{"compound": "missing oxygen atom near the interface of o-HfO₂(100) on a-Al₂O₃", "system": "at a depth of 2.8 Å inside the orthorhombic HfO₂, measured from interface 2, with 4 Hf nearest neighbours", "method": "HSE06 hybrid DFT", "remark": "one site in one model; this method missed its lab check", "vertical level above valence band of orthorhombic HfO2 (charge 0 to -1) [eV]": 6.07, "relaxation energy after the vertical transition (charge 0 to -1) [eV]": 0.72, "vertical level above valence band of orthorhombic HfO2 (charge -1 to 0) [eV]": 4.43, "relaxation energy after the vertical transition (charge -1 to 0) [eV]": 0.92, "mass-weighted displacement ΔQ between the charge states (0/-1) [amu^½ Å]": 3.1}